Relaxed structures from a DFT study of interstitial Ru at the 90° Shockley partial in Si (Fd-3m)

They can include metastable forms and reference structures, such as a clean host or a free molecule. Learned potentials proposed many of the starting structures, and made any amorphous part.

The defect in the dipole's cell (RuSi576, charge -2), relaxed in r2SCAN:
577
Lattice="18.8433 -18.9121 -0.0004 21.0148 18.9121 -0.0003 0 0 15.3992" pbc="T T T"
Si 16.448 -12.996 0.045
Si 23.083 -12.989 0.044
Si 18.663 -12.206 0.039
Si 25.255 -12.153 0.036
Si 11.924 -9.87 0.034
Si 14.162 -9.058 -0.001
Si 9.704 -5.792 0.046
Si 30.708 5.726 0.036
Si 32.93 6.636 0.048
Si 26.255 9.05 0
Si 28.496 9.848 0.032
Si 15.162 12.175 0.029
Si 21.751 12.211 0.036
Si 17.336 13.008 0.039
Si 23.966 12.999 0.047
Si 21.006 -16.151 0.102
Si 16.539 -15.357 0.087
Si 7.474 -6.663 0.051
Si 9.695 -3.375 0.067
Si 31.737 -2.77 0.108
Si 5.065 -2.748 0.108
Si 35.339 2.756 0.104
Si 8.647 2.898 0.128
Si 30.813 3.316 0.117
Si 4.338 3.569 0.102
Si 17.233 15.361 0.093
Si 23.867 15.359 0.091
Si 19.411 16.165 0.097
Si 37.935 -0.389 0.184
Si 2.478 0.403 0.191
Si 4.736 -0.392 0.259
Si 35.679 0.407 0.259
Si 9.091 0.619 0.531
Si 31.146 -0.516 0.567
Si 11.36 0.628 1.424
Si 28.969 -0.665 1.622
Si 15.744 -0.397 1.69
Si 24.679 0.405 1.702
Si 26.35 -5.942 1.848
Si 26.397 -3.614 1.817
Si 13.149 -3.476 1.823
Si 19.907 -3.54 1.826
Si 28.597 -2.945 1.843
Si 15.45 -2.743 1.818
Si 22.144 -2.735 1.816
Si 22.418 -0.384 1.762
Si 18.006 0.392 1.752
Si 18.286 2.742 1.811
Si 24.989 2.752 1.82
Si 11.775 2.91 1.783
Si 20.522 3.547 1.824
Si 27.293 3.492 1.838
Si 13.989 3.597 1.8
Si 14.051 5.936 1.84
Si 21.94 -9.851 1.918
Si 15.296 -9.839 1.929
Si 28.52 -9.789 1.863
Si 17.526 -9.054 1.917
Si 24.133 -9.047 1.908
Si 30.733 -6.771 1.858
Si 17.562 -6.691 1.875
Si 24.151 -6.708 1.869
Si 13.084 -5.858 1.878
Si 19.794 -5.899 1.866
Si 32.906 -5.945 1.945
Si 20.631 5.907 1.863
Si 27.339 5.867 1.892
Si 29.602 6.613 1.945
Si 16.257 6.705 1.861
Si 22.865 6.698 1.873
Si 9.685 6.806 1.859
Si 16.278 9.049 1.9
Si 22.898 9.061 1.914
Si 11.903 9.823 1.862
Si 25.13 9.846 1.927
Si 18.475 9.856 1.913
Si 17.688 -16.144 2.021
Si 19.886 -15.354 2.018
Si 13.095 -13.018 1.98
Si 19.781 -12.998 1.97
Si 15.317 -12.208 1.967
Si 21.978 -12.204 1.963
Si 10.814 -9.031 1.957
Si 10.827 -6.627 1.959
Si 6.318 -5.889 1.98
Si 32.834 -3.603 1.995
Si 6.245 -3.516 2.018
Si 34.98 -2.751 2.029
Si 8.466 -2.65 2.028
Si 5.439 2.771 2.036
Si 7.566 3.664 2.039
Si 7.508 5.996 1.967
Si 29.612 9.02 1.957
Si 18.436 12.211 1.956
Si 25.105 12.217 1.965
Si 20.635 13.005 1.966
Si 20.529 15.361 2.013
Si 22.727 16.154 2.022
Si 1.407 -0.398 2.109
Si 39.012 0.408 2.102
Si 32.033 2.682 2.065
Si 34.232 3.53 2.053
Si 34.599 -0.408 2.194
Si 5.807 0.423 2.206
Si 8.086 -0.311 2.389
Si 32.318 0.328 2.368
Si 12.374 -0.305 3.419
Si 27.995 0.314 3.523
Si 25.721 -0.394 3.628
Si 14.668 0.404 3.591
Si 16.554 -3.54 3.749
Si 18.816 -2.751 3.748
Si 25.414 -2.742 3.734
Si 12.025 -2.648 3.739
Si 19.082 -0.399 3.686
Si 21.336 0.408 3.69
Si 14.995 2.748 3.716
Si 21.609 2.76 3.748
Si 17.219 3.535 3.738
Si 23.871 3.544 3.744
Si 10.771 3.76 3.733
Si 18.638 -9.842 3.848
Si 25.224 -9.826 3.838
Si 14.168 -9.051 3.85
Si 20.852 -9.049 3.839
Si 27.42 -9.049 3.794
Si 14.198 -6.67 3.808
Si 20.883 -6.691 3.798
Si 27.422 -6.73 3.776
Si 29.647 -6.068 3.789
Si 16.452 -5.903 3.795
Si 23.096 -5.887 3.79
Si 29.644 -3.771 3.761
Si 23.196 -3.53 3.754
Si 28.408 2.656 3.754
Si 17.324 5.891 3.778
Si 23.97 5.909 3.794
Si 10.778 6.066 3.771
Si 12.997 6.745 3.769
Si 19.538 6.698 3.791
Si 26.223 6.684 3.812
Si 12.999 9.066 3.788
Si 19.57 9.057 3.831
Si 15.194 9.848 3.824
Si 21.785 9.851 3.842
Si 16.458 -12.99 3.899
Si 23.081 -12.992 3.895
Si 18.671 -12.202 3.891
Si 25.254 -12.159 3.887
Si 11.929 -9.854 3.883
Si 7.473 -6.658 3.9
Si 9.704 -5.79 3.895
Si 9.695 -3.373 3.917
Si 30.745 3.379 3.918
Si 30.717 5.792 3.892
Si 32.949 6.659 3.899
Si 26.251 9.062 3.853
Si 28.494 9.854 3.878
Si 15.159 12.186 3.863
Si 21.753 12.211 3.883
Si 17.337 13.006 3.887
Si 23.968 13 3.894
Si 17.237 15.358 3.941
Si 23.871 15.359 3.937
Si 19.416 16.162 3.946
Si 21.007 -16.152 3.951
Si 16.58 -15.349 3.957
Si 31.763 -2.874 3.951
Si 5.067 -2.747 3.955
Si 37.941 -0.393 4.034
Si 2.486 0.404 4.037
Si 35.396 2.758 3.973
Si 8.645 2.899 3.977
Si 4.339 3.567 3.951
Si 4.741 -0.391 4.106
Si 35.683 0.398 4.092
Si 31.318 -0.594 4.354
Si 9.089 0.62 4.38
Si 29.066 -0.61 5.329
Si 11.357 0.628 5.272
Si 15.745 -0.396 5.542
Si 22.401 -0.383 5.619
Si 18.007 0.394 5.606
Si 24.656 0.407 5.568
Si 11.773 2.911 5.631
Si 13.987 3.597 5.648
Si 28.519 -9.797 5.716
Si 30.74 -6.798 5.721
Si 17.559 -6.692 5.726
Si 24.166 -6.691 5.719
Si 13.084 -5.855 5.729
Si 19.791 -5.9 5.719
Si 26.372 -5.92 5.698
Si 26.436 -3.582 5.663
Si 13.149 -3.474 5.673
Si 19.899 -3.541 5.681
Si 28.653 -2.898 5.656
Si 15.45 -2.742 5.668
Si 22.133 -2.735 5.675
Si 18.282 2.744 5.662
Si 24.972 2.754 5.668
Si 20.518 3.549 5.674
Si 27.279 3.486 5.679
Si 14.051 5.936 5.689
Si 20.628 5.909 5.713
Si 27.335 5.867 5.732
Si 16.258 6.701 5.704
Si 22.862 6.7 5.722
Si 9.685 6.799 5.71
Si 16.281 9.044 5.738
Si 11.906 9.802 5.72
Si 13.091 -13.021 5.831
Si 19.789 -12.992 5.822
Si 15.318 -12.212 5.818
Si 21.985 -12.197 5.814
Si 15.294 -9.841 5.78
Si 21.948 -9.842 5.769
Si 17.525 -9.056 5.768
Si 10.813 -9.027 5.808
Si 24.143 -9.035 5.759
Si 10.826 -6.622 5.81
Si 32.916 -5.979 5.802
Si 6.316 -5.883 5.828
Si 7.506 5.992 5.819
Si 29.596 6.63 5.803
Si 29.607 9.035 5.806
Si 22.895 9.064 5.764
Si 18.477 9.853 5.76
Si 25.125 9.854 5.779
Si 18.441 12.207 5.802
Si 25.102 12.223 5.816
Si 20.639 13.003 5.813
Si 17.714 -16.14 5.883
Si 19.905 -15.348 5.876
Si 32.85 -3.646 5.858
Si 6.242 -3.511 5.868
Si 34.983 -2.759 5.877
Si 8.465 -2.649 5.878
Si 39.03 0.41 5.944
Si 31.962 2.657 5.871
Si 5.437 2.768 5.888
Si 34.187 3.518 5.87
Si 7.566 3.661 5.891
Si 20.537 15.358 5.859
Si 22.734 16.152 5.87
Si 1.418 -0.399 5.954
Si 34.622 -0.41 6.044
Si 5.805 0.421 6.058
Si 8.086 -0.311 6.24
Si 32.335 0.313 6.207
Si 12.372 -0.304 7.268
Si 28.058 0.313 7.31
Si 14.665 0.406 7.439
Si 19.082 -0.398 7.541
Si 25.759 -0.389 7.458
Si 27.423 -9.045 7.644
Si 20.888 -6.687 7.648
Si 27.427 -6.725 7.628
Si 29.646 -6.05 7.631
Si 16.452 -5.902 7.647
Si 23.102 -5.882 7.639
Si 29.651 -3.746 7.605
Si 16.552 -3.539 7.601
Si 23.209 -3.525 7.601
Si 18.813 -2.75 7.602
Si 25.433 -2.734 7.581
Si 12.023 -2.646 7.589
Si 21.336 0.409 7.55
Si 28.395 2.661 7.599
Si 14.992 2.75 7.566
Si 21.605 2.762 7.596
Si 17.213 3.541 7.588
Si 23.867 3.549 7.598
Si 10.772 3.757 7.584
Si 17.319 5.899 7.63
Si 23.967 5.912 7.644
Si 10.778 6.062 7.623
Si 12.998 6.738 7.623
Si 19.535 6.7 7.642
Si 13.002 9.057 7.646
Si 16.458 -12.99 7.749
Si 23.084 -12.99 7.746
Si 18.672 -12.201 7.741
Si 25.255 -12.156 7.738
Si 11.928 -9.852 7.732
Si 18.64 -9.841 7.698
Si 25.227 -9.822 7.689
Si 14.167 -9.05 7.7
Si 20.854 -9.046 7.689
Si 7.47 -6.65 7.748
Si 14.197 -6.669 7.659
Si 9.704 -5.788 7.746
Si 30.714 5.797 7.74
Si 26.221 6.682 7.658
Si 19.567 9.059 7.683
Si 26.25 9.062 7.697
Si 15.204 9.819 7.67
Si 21.783 9.852 7.694
Si 28.489 9.867 7.726
Si 15.179 12.146 7.707
Si 21.75 12.212 7.735
Si 17.346 12.997 7.734
Si 23.965 13.001 7.747
Si 21.015 -16.151 7.808
Si 16.559 -15.35 7.794
Si 9.694 -3.372 7.767
Si 31.784 -2.893 7.803
Si 5.065 -2.748 7.808
Si 35.363 2.758 7.809
Si 8.646 2.896 7.829
Si 30.731 3.38 7.754
Si 4.345 3.569 7.806
Si 32.948 6.66 7.75
Si 17.251 15.35 7.784
Si 23.867 15.36 7.792
Si 19.425 16.16 7.79
Si 37.967 -0.392 7.873
Si 2.483 0.402 7.891
Si 35.72 0.403 7.93
Si 4.738 -0.392 7.959
Si 31.336 -0.611 8.176
Si 9.09 0.618 8.232
Si 11.359 0.627 9.125
Si 29.086 -0.594 9.164
Si 15.739 -0.396 9.39
Si 24.703 0.407 9.418
Si 26.378 -5.91 9.549
Si 26.451 -3.569 9.514
Si 13.146 -3.475 9.523
Si 19.908 -3.538 9.53
Si 28.67 -2.881 9.51
Si 15.446 -2.742 9.518
Si 22.146 -2.73 9.523
Si 22.432 -0.381 9.464
Si 17.999 0.396 9.454
Si 18.277 2.746 9.508
Si 24.971 2.756 9.515
Si 11.775 2.909 9.484
Si 27.268 3.489 9.53
Si 13.989 3.596 9.502
Si 20.511 3.551 9.52
Si 14.052 5.934 9.544
Si 15.294 -9.841 9.63
Si 21.95 -9.84 9.619
Si 28.521 -9.794 9.567
Si 17.525 -9.055 9.618
Si 24.145 -9.03 9.609
Si 30.737 -6.779 9.57
Si 17.562 -6.691 9.576
Si 24.172 -6.685 9.569
Si 32.935 -6.019 9.634
Si 13.083 -5.856 9.579
Si 19.796 -5.898 9.569
Si 20.626 5.91 9.563
Si 27.331 5.868 9.576
Si 29.586 6.646 9.645
Si 16.257 6.705 9.563
Si 22.86 6.702 9.573
Si 9.686 6.802 9.56
Si 16.279 9.049 9.603
Si 29.602 9.043 9.649
Si 22.895 9.065 9.614
Si 11.903 9.816 9.568
Si 25.127 9.85 9.629
Si 18.475 9.855 9.614
Si 17.693 -16.143 9.728
Si 19.891 -15.35 9.721
Si 13.09 -13.021 9.682
Si 19.786 -12.993 9.673
Si 15.316 -12.212 9.668
Si 21.983 -12.196 9.664
Si 10.811 -9.028 9.658
Si 10.825 -6.623 9.659
Si 6.316 -5.887 9.682
Si 32.894 -3.704 9.677
Si 6.243 -3.515 9.721
Si 35.001 -2.765 9.715
Si 8.464 -2.65 9.729
Si 31.954 2.661 9.706
Si 5.441 2.769 9.74
Si 34.179 3.518 9.723
Si 7.569 3.662 9.742
Si 7.508 5.994 9.669
Si 18.437 12.209 9.659
Si 25.103 12.22 9.666
Si 20.636 13.003 9.667
Si 20.529 15.359 9.715
Si 22.727 16.153 9.724
Si 1.411 -0.398 9.81
Si 39.017 0.408 9.805
Si 34.663 -0.412 9.866
Si 5.805 0.421 9.909
Si 32.406 0.322 9.971
Si 8.085 -0.312 10.091
Si 12.373 -0.306 11.12
Si 28.12 0.32 11.186
Si 25.803 -0.382 11.317
Si 14.666 0.404 11.292
Si 16.552 -3.54 11.448
Si 18.812 -2.751 11.447
Si 25.446 -2.722 11.433
Si 12.023 -2.648 11.441
Si 19.081 -0.399 11.382
Si 21.336 0.408 11.386
Si 14.996 2.748 11.418
Si 28.389 2.674 11.445
Si 21.596 2.761 11.438
Si 17.218 3.539 11.441
Si 23.852 3.546 11.44
Si 10.773 3.759 11.435
Si 18.639 -9.843 11.548
Si 25.229 -9.819 11.538
Si 14.165 -9.051 11.55
Si 20.854 -9.045 11.538
Si 27.424 -9.04 11.493
Si 14.197 -6.671 11.508
Si 20.892 -6.686 11.498
Si 27.433 -6.719 11.477
Si 29.644 -6.022 11.483
Si 16.451 -5.903 11.495
Si 23.107 -5.876 11.489
Si 29.665 -3.714 11.47
Si 23.222 -3.52 11.45
Si 17.322 5.896 11.482
Si 23.967 5.909 11.491
Si 10.779 6.065 11.473
Si 12.997 6.745 11.472
Si 19.537 6.699 11.494
Si 26.223 6.674 11.51
Si 12.999 9.067 11.495
Si 19.569 9.058 11.534
Si 26.251 9.054 11.548
Si 15.197 9.842 11.535
Si 21.784 9.851 11.545
Si 16.543 -15.356 11.643
Si 16.451 -12.995 11.6
Si 23.084 -12.989 11.595
Si 18.666 -12.204 11.591
Si 25.255 -12.153 11.587
Si 11.928 -9.856 11.582
Si 7.472 -6.661 11.602
Si 9.703 -5.792 11.598
Si 9.694 -3.375 11.618
Si 31.841 -2.965 11.599
Si 30.712 3.42 11.569
Si 30.708 5.815 11.568
Si 32.946 6.658 11.601
Si 28.493 9.85 11.584
Si 15.163 12.176 11.586
Si 21.75 12.212 11.587
Si 17.337 13.006 11.59
Si 23.966 12.999 11.598
Si 23.867 15.359 11.641
Si 19.412 16.161 11.648
Si 21.007 -16.151 11.654
Si 5.064 -2.749 11.658
Si 37.939 -0.394 11.733
Si 2.48 0.403 11.743
Si 35.345 2.748 11.669
Si 8.648 2.898 11.679
Si 4.34 3.569 11.652
Si 17.232 15.358 11.651
Si 4.737 -0.392 11.81
Si 35.68 0.392 11.805
Si 31.459 -0.694 11.857
Si 9.089 0.619 12.081
Si 29.342 -0.461 13.002
Si 11.358 0.628 12.974
Si 15.745 -0.398 13.24
Si 24.671 0.409 13.235
Si 22.414 -0.383 13.304
Si 18.008 0.393 13.303
Si 11.775 2.91 13.333
Si 28.521 -9.792 13.416
Si 30.731 -6.77 13.418
Si 17.558 -6.696 13.424
Si 24.189 -6.669 13.417
Si 13.082 -5.859 13.429
Si 19.79 -5.901 13.416
Si 26.398 -5.878 13.394
Si 13.148 -3.477 13.373
Si 19.902 -3.541 13.375
Si 26.508 -3.528 13.354
Si 15.449 -2.744 13.368
Si 22.138 -2.734 13.366
Si 28.719 -2.746 13.361
Si 18.285 2.744 13.363
Si 24.955 2.755 13.353
Si 20.521 3.548 13.375
Si 27.241 3.466 13.381
Si 13.989 3.597 13.351
Si 27.328 5.846 13.427
Si 14.052 5.936 13.391
Si 20.63 5.908 13.414
Si 16.258 6.705 13.412
Si 22.864 6.698 13.424
Si 9.685 6.804 13.41
Si 11.901 9.824 13.417
Si 13.073 -13.053 13.532
Si 19.787 -12.991 13.521
Si 15.299 -12.225 13.515
Si 21.985 -12.192 13.513
Si 15.287 -9.851 13.478
Si 21.955 -9.835 13.467
Si 17.519 -9.06 13.467
Si 10.81 -9.038 13.51
Si 24.152 -9.018 13.457
Si 10.824 -6.63 13.51
Si 32.909 -5.959 13.517
Si 6.317 -5.889 13.532
Si 31.877 2.631 13.479
Si 7.508 5.995 13.517
Si 29.591 6.602 13.506
Si 16.279 9.049 13.453
Si 29.607 9.011 13.509
Si 22.897 9.061 13.465
Si 25.129 9.845 13.48
Si 18.475 9.856 13.464
Si 18.436 12.211 13.509
Si 25.104 12.216 13.516
Si 20.635 13.004 13.518
Si 17.692 -16.142 13.573
Si 19.889 -15.348 13.569
Si 32.834 -3.625 13.593
Si 6.243 -3.516 13.57
Si 8.464 -2.65 13.579
Si 34.972 -2.745 13.584
Si 5.438 2.769 13.587
Si 34.111 3.478 13.565
Si 7.566 3.663 13.59
Si 20.529 15.36 13.565
Si 22.727 16.153 13.573
Si 1.405 -0.399 13.659
Si 39.011 0.409 13.653
Si 34.598 -0.395 13.763
Si 32.306 0.284 13.752
Si 5.805 0.422 13.759
Si 8.085 -0.312 13.94
Ru 30.137 1.109 14.627
Si 12.374 -0.306 14.968
Si 25.719 -0.414 15.138
Si 14.668 0.404 15.139
Si 19.086 -0.401 15.234
Si 27.946 0.308 15.208
Si 21.341 0.407 15.239
Si 27.422 -9.036 15.34
Si 20.884 -6.694 15.344
Si 27.429 -6.714 15.324
Si 29.64 -6.013 15.328
Si 16.45 -5.906 15.344
Si 23.096 -5.891 15.335
Si 29.635 -3.701 15.309
Si 16.553 -3.542 15.299
Si 23.204 -3.537 15.291
Si 18.815 -2.753 15.297
Si 25.425 -2.755 15.266
Si 12.024 -2.648 15.289
Si 28.333 2.647 15.305
Si 14.996 2.749 15.267
Si 21.613 2.759 15.296
Si 17.219 3.538 15.291
Si 23.876 3.542 15.3
Si 10.772 3.76 15.283
Si 17.323 5.896 15.331
Si 23.973 5.906 15.344
Si 10.779 6.065 15.322
Si 12.997 6.745 15.32
Si 19.538 6.699 15.343
Si 12.999 9.066 15.34
Si 18.635 -9.846 15.395
Si 25.227 -9.818 15.386
Si 20.849 -9.051 15.386
Si 14.196 -6.676 15.357
Si 26.23 6.668 15.362
Si 19.569 9.058 15.383
Si 15.196 9.841 15.381
Si 21.785 9.851 15.394
